Simulation summary

[WC] tetragonal HfO4Si (space group I41/amd), ε_biax = -1% in the (100) plane: ΔE vs. the undeformed cell = 3.895 meV/atom, half-trace of the in-plane stress tensor (compression negative) = -5.981 GPa
[WC] tetragonal ordered Ta0.5Nb0.5CoSi (space group P-4m2), under biaxial strain of +1.5% in the (001) plane, other dimensions fixed: ΔE vs. the undeformed cell = 9.749 meV/atom, half-trace of the in-plane stress tensor (compression negative) = 6.970 GPa
[mBEEF] tetragonal ordered CdSn0.5Si0.5P2 (space group I-4), ε_biax = +1.2% in the (110) plane: ΔE vs. the undeformed cell = 2.638 meV/atom, half-trace of the in-plane stress tensor (compression negative) = 1.651 GPa
[GFN1-xTB (tight binding)] trigonal ordered Ga0.5Al0.5P (space group P3m1), [1-100]–[0001] shear strain: +3.6%: ΔE vs. the undeformed cell = 2.755 meV/atom, shear component of the stress tensor = 1.136 GPa
[PET-OMAD-S (machine-learned potential)] B3 BeTe, ε_biax = -1.2% in the (110) plane: ΔE vs. the undeformed cell = 2.571 meV/atom, half-trace of the in-plane stress tensor (compression negative) = -1.588 GPa
[PET-OMat-S (machine-learned potential)] hexagonal InNi3, ε_biax = +3% in the (11-20) plane: ΔE vs. the undeformed cell = 17.04 meV/atom, half-trace of the in-plane stress tensor (compression negative) = 6.837 GPa
[vdW-DF2] tetragonal Mg2PbSb4Si (space group I-4), under biaxial strain of +1.6% in the (001) plane, other dimensions fixed: ΔE vs. the undeformed cell = 3.838 meV/atom, half-trace of the in-plane stress tensor (compression negative) = 1.019 GPa
[PET-OMat-S+D3(BJ) (machine-learned potential)] antifluorite Ca2Sn, [001] axis strained uniaxially by +1%: ΔE vs. the undeformed cell = 0.645 meV/atom, uniaxial stress σ (positive in tension) = 0.593 GPa
[MACE-MPA-0 (machine-learned potential)] rhombohedral O6SbScZn2 (space group R3), uniaxially strained by +3.6% along [0001], zero transverse strain: ΔE vs. the undeformed cell = 9.034 meV/atom, uniaxial stress σ (positive in tension) = 5.788 GPa
[PET-OMAD-S (machine-learned potential)] tetragonal ordered AlP0.8As0.2 (space group I-4m2), uniaxially strained by -3.6% along [100], zero transverse strain: ΔE vs. the undeformed cell = 12.73 meV/atom, uniaxial stress σ (positive in tension) = -5.492 GPa
[LDA] orthorhombic Cl3Cs2FH2 (space group Fmm2), uniaxially strained by +2.4% along [100], zero transverse strain: ΔE vs. the undeformed cell = 1.147 meV/atom, uniaxial stress σ (positive in tension) = 0.603 GPa
[SevenNet-l3i5 (machine-learned potential)] hexagonal InTi5 (space group P-62m), under biaxial strain of +1% in the (0001) plane, other dimensions fixed: ΔE vs. the undeformed cell = 2.481 meV/atom, half-trace of the in-plane stress tensor (compression negative) = 2.177 GPa